Within r²SCAN+rVV10, a single Ir adatom at a B step (with a triangular microfacet) of Au(111) (remark: this method missed its lab check on metal adatoms; the adatom is metastable, as it's lower once it enters or rearranges the surface; functionals disagree on its spin) is found to have an adsorption energy at the step's foot, from the free atom (negative if bound) of -4.694 eV.